First-principles data

Within HSE06, Na incorporated on the Ga sublattice (NaGa) in GaN (charge 0, spin 1, about Cs symmetry, nucleus: Ga with 4 N at 1.93 to 1.94 Å, 1.94 Å from the atom with the most spin, mean of 2 alike, the lower in isotropic coupling's size of 2 such) (remark: the isotropic part lacks core polarization) is found to have a smallest-magnitude principal value of the ⁶⁹Ga hyperfine tensor of -47.9 MHz, a middle principal value of A(⁶⁹Ga) by magnitude of -49.0 MHz and a ⁶⁹Ga principal hyperfine coupling constant (largest in magnitude) of -49.5 MHz.